Simulation summary

InGaZnO4 (amorphous), Ga atom (neighbours O at 1.85, 1.85 and 1.87 Å; H at 1.61 Å; nearest metal Zn at 2.93 Å; 1.61 Å from the defect) at an O vacancy holding one H (charge -1; as H on metal; the missing O was bonded to 1 Ga and 2 Zn; nearest metals Ga at 1.7 Å, Zn at 1.9 Å, Zn at 2.1 Å, Ga at 3.2 Å and Ga at 3.6 Å) by HSE06 ΔSCF on r2SCAN geometries (remark: not checked against measurements; a learned potential made the glass; it may ionize in a larger cell; metals trap two of the electrons, and in HSE06 such forms are almost never as stable as charge +1; without the cell's charged background, about 0.2 eV higher per unit of positive charge) => Ga 2p core-level shift (CLS) from the mean Ga binding energy in the pristine film -0.01 eV
a-SiO2 with 4.1 surface OH sites per nm², band of the antisymmetric N-C stretch of CH3 bonded to N (mixed with the rock of CH3 bonded to N; one mode per cell) at the reacting site after the step O-H* + O-Hf(C5H5)(NMe2)2* → (O)2Hf(C5H5)(NMe2)* + HNMe2 (earlier: HfCp(NMe2)3 binds at O-H and loses NMe2 as HNMe2), 1.5 nm² surface cell by r2SCAN+rVV10 (remark: such values missed their lab check in r2SCAN+rVV10; one small patch, and a learned potential made the glass; the product may have lower forms) => harmonic normal-mode frequency 1138 cm-1